Task: estimate the r2SCAN result for the (110) face of lanthanum aluminum germanide (space group I4<sub>1</sub>md, tetragonal).
Answer: surface energy σ 1.02 J m-2

Task: estimate the r2SCAN+rVV10 result for Cs<sub>3</sub>Ho<sub>2</sub>Cl<sub>9</sub> (space group R-3c, rhombohedral).
Answer: mean atomic volume 30.9 Å³ per atom